DFT results

monoclinic AuZrPO5 (C2/c)
functional: r2SCAN
average nearest-neighbor distance at the 3-coordinate Au site: 2.292 Å